DFT results

According to r²SCAN+rVV10 with HSE06 band edges, ScNi2(100)/SnO2(100) (remark: this method failed a lab check: a barrier's change between two metals on one substrate) has an electron injection barrier of -0.775 eV and a hole injection barrier of 3.63 eV.
According to r²SCAN+rVV10 with HSE06 band edges, AuZn(110)/YFeO3(100) (remark: this method failed a lab check: a barrier's change between two metals on one substrate) has an electron injection barrier of 0.914 eV and a hole injection barrier of 2.72 eV.
According to r²SCAN+rVV10, Ba2ZnN2(001) covered by GaAs(110) has a work of separation (WoS) of 0.515 J/m2, a d_min (film–substrate) of 3.41 Å and an interface dipole barrier of 2.75 eV.
According to HSE06+SOC, an In0.75Al0.1875Ga0.0625As/In0.4375Al0.3125Ga0.25As0.875Sb0.125 heterostructure on InP(001) has a CBO (In0.4375Al0.3125Ga0.25As0.875Sb0.125 − In0.75Al0.1875Ga0.0625As) of 0.269 eV, a VBO (In0.75Al0.1875Ga0.0625As − In0.4375Al0.3125Ga0.25As0.875Sb0.125) of -0.0368 eV, a computed energy gap of In0.75Al0.1875Ga0.0625As of 0.765 eV and a computed energy gap of In0.4375Al0.3125Ga0.25As0.875Sb0.125 of 0.998 eV.